Ta₂AuAl [Immm, #71], Cu on the Au site, 1 out of 9 by r²SCAN => density of electronic states g(E) within roughly 0.4 eV on either side of the Fermi level 0.551 states/eV per atom